Simulation summary

Q: What does PET-OMat-S (machine-learned potential) give for a Sn_{Hf} center (next to 2 S and 4 Se) in a sheet of Hf₂S₇Se₃Zr₃ (1 out of 4)?
A: The energy of substitution is 3.67 eV.

Task: estimate the TPSS result for Ir substituting for Mg in rock-salt MgSe (space group Fm-3m) (1 in 16) (remark: doubtful: it includes the strain energy of another functional's geometry).
Answer: energy of substitution 4.74 eV

Task: estimate the r2SCAN+D3(BJ) result for an Al_{Zn} center in AsBa₂NZn (space group No. 11) (1 out of 8) (remark: doubtful: it includes the strain energy of another functional's geometry).
Answer: energy of substitution -0.27 eV

Task: estimate the r2SCAN+rVV10 result for a Sn_{Sb} center (site 1 of 3) in SbTe (space group No. 164) (1 out of 24).
Answer: energy of substitution -0.43 eV